[HSE06] wurtzite AlN in P63mc, Ge on N's site, charge +2, spin 3/2, about C3v symmetry, nucleus: Al with 3 N at 1.84 Å and 1 Ge at 2.40 Å, 2.4 Å from the atom with the most spin, mean of 3 alike: quadrupole coupling eQVzz/h of ²⁷Al = 17.5 MHz, field-gradient asymmetry η = 0.05, net spin on the atom (in its Voronoi cell) = 0.165 electrons, net s spin on the atom (in its PAW sphere) = 0.006 electrons, net p spin on the atom (in its PAW sphere) = 0.041 electrons, net d spin on the atom (in its PAW sphere) = 0.021 electrons
[DD-PBE0 on HSE06 geometries] sapphire (alumina), complex formed by a N dopant on an O site and a N dopant on an O site, charge +2, spin 1, about C1 symmetry, nucleus: Al with 5 O at 1.85 to 1.97 Å and 1 N at 2.01 Å, 2.79 Å from the atom with the most spin: quadrupole coupling eQVzz/h of ²⁷Al = 3.59 MHz, net spin on the atom (in its Voronoi cell) = 0.035 electrons